Simulation summary

[DFT-r2SCAN] Zr2GaSi2Sb (Cmcm), (010) surface (remark: on (010), next to Sb): barrier to splitting gaseous H2 in r2SCAN = 1.16 eV, transition-state energy for splitting H2 in r2SCAN = 1.16 eV, energy of H2's fragments side by side in r2SCAN = 0.22 eV
[DFT-r2SCAN] (0001) Hg₄Mg₈O₁₁Ti₈ surface (R3̄m) (remark: on (0001), next to Hg): barrier to splitting gaseous H2 in r2SCAN = 2 eV, energy of H2's fragments side by side in r2SCAN = 1.51 eV, transition-state energy for splitting H2 in r2SCAN = 2.00 eV